With transition-state theory on rev-vdW-DF2//r2SCAN+rVV10, we obtain for the reaction Hf(NEtMe)4 → C12H31HfN4* + H* (by C-H scission; Hf(NEtMe)4 = tetrakis(ethylmethylamido)hafnium) at a full inhibitor layer of aniline (bound by aniline → C6H6N* + ½ H2; 2.7 per nm²), less one molecule per cell, on clean W(110) surface (lateral cell area 1.48 nm², under 10 Pa of gas) (remark: not checked against measurements; an unconfirmed saddle; with estimated vibrations) an Arrhenius activation energy referenced to the adsorbed state at 250 °C of 0.35 eV, a log10(k/s⁻¹) from the adsorbed state at 250 °C of 6.1, a log10 of the reverse rate constant in s⁻¹ at 250 °C of 4.1 and a log10 of the reactive uptake coefficient at 250 °C of -5.3.

Calculations on the reaction Hf(NMe2)4 → HfC8H24N4(H)* (in which the surface's O-H bond parts, with what it took from the surface in brackets; Hf(NMe2)4 = tetrakis(dimethylamido)hafnium) at a full inhibitor layer of p-toluidine (bound by toluidine + OH* → C7H8N* + H2O; 4.2 per nm²) on a-HfO2 slab with 6.7 surface OH per nm² (lateral cell area 1.19 nm², under 10 Pa of gas) with transition-state theory on optB88-vdW//r2SCAN+rVV10 (remark: not checked against measurements; a higher saddle may lie on the way; one patch of a glass that a learned potential made; with estimated vibrations) yield an Arrhenius activation energy referenced to the adsorbed state at 250 °C of 3.05 eV, a log10(k/s⁻¹) from the adsorbed state at 250 °C of -19.5 and a base-10 logarithm of the per-site forward rate in s⁻¹ at 250 °C, assuming no reverse reaction of -26.8.